Simulation summary

r²SCAN+D3(BJ) predicts that the (110) surface plane of O7 V2 Y2 (C2/m, #12) (t_film = 10.7 Å) has a max. atomic spin moment ms of 1.284 μB. HSE predicts that the (100) surface plane of Br2 Cl4 Cs2 Ir1 (I4/mmm, #139) (t_film = 11.1 Å) has a max. atomic spin moment ms of 0.668 μB. HISS predicts that the (100) surface plane of NaFeF3 (sodium iron trifluoride) (Pnma, #62) (t_film = 5.7 Å) (remark: doubtful: the result may have an error that comes from the set-up or the analysis) has a max. atomic spin moment ms of 3.505 μB. r²SCAN+rVV10 gives Ba1 K2 Mn1 O8 V2 (P-3m1, #164) a max. atomic spin moment ms of 4.368 μB.